freestanding HfO2 membrane with (001) faces and 6 cation layers, derived from the tetragonal P42/nmc polymorph, hkl in the 3.6 × 3.6 × 5.2 Å cell setting, 2 HCl/25 Å² adsorbed on each face
functional: PBEsol on r2SCAN+rVV10 geometries
remark: not checked against measurements; sensitive to the arrangement of H
magnitude of the difference between its faces' vacuum levels: 0.01 eV

freestanding ZrO2 membrane with (001) faces and 6 cation layers, derived from the tetragonal P42/nmc polymorph, orientation given for a 3.6 × 3.6 × 5.2 Å bulk cell, each surface with 2 NH in place of 2 O per 26 Å²
functional: r2SCAN on r2SCAN+rVV10 geometries
remark: not checked against measurements; sensitive to the arrangement of H
magnitude of the difference between its faces' vacuum levels: 0.00 eV